Simulation summary

α-cristobalite SiO₂(101) slab with single (Q3) silanols at a coverage of 4.9 nm⁻², C atom (in C4H12NO3Si; bonded to 2 H, O and N) of the adsorbed product of the step O-SiMe2(NMe2)* + O3 → O-SiMe2(NMeCH2-OOOH)* (earlier: SiMe2(NMe2)2 binds at O-H and loses NMe2 as HNMe2), adsorbate coverage of 0.61 per nm²
functional: HSE06 ΔSCF on r2SCAN+rVV10 geometries
remark: its lab check passed, but had no case like this; the product may have lower forms
C 1s binding energy (referenced to the vacuum level of the adsorbate-free surface, calibrated to one measured line): 293.44 eV